Computed values

crystal & case & theory & remark & shortest nonbonded distance from adsorbate C to surface O [Å] & largest change in C-O bond length on adsorption [Å] \\
\hline
CO on am-SiO2 with a surface Si-CH3 concentration of 4.1×10¹⁴ cm⁻² & adsorbed as the whole molecule, 0.69 per square nanometre & r2SCAN+rVV10 & one small patch, and a learned potential made the glass & 3.12 & 0.000 \\